- V₂MgO₆ [No. 15], (0 0 1) facet, 10.8 Å thick film: r2SCAN conduction band minimum below the vacuum level 5.48 eV
- RhPSe [No. 198], (0 0 1) facet, 11.6 Å thick film: r2SCAN conduction band minimum below the vacuum level 4.91 eV
- Mg2NiO3 [P-3m1], (11-20) surface, 7.5 Å film: HSE06 conduction band minimum below the vacuum level 2.51 eV
- Al₃InBAs₅ [No. 160], (112̄0) facet, 3.9 Å thick film: LDA conduction band minimum below the vacuum level 4.05 eV
- Ga₂SiS [No. 122], (1 1 0) facet, 9.8 Å thick film: PBEsol+D3(BJ) conduction band minimum below the vacuum level 4.31 eV
- Bi₂O₃ [No. 60], (0 1 0) facet, 10.4 Å thick film: LDA conduction band minimum below the vacuum level 2.83 eV
- InHg₂RbTe₄ [No. 23], (0 1 0) facet, 13.2 Å thick film: r2SCAN conduction band minimum below the vacuum level 3.72 eV
- GaInSeTe [No. 186], freestanding sheet, 3 layers thick: r2SCAN+D3(BJ) (remark: doubtful) conduction band minimum below the vacuum level 4.89 eV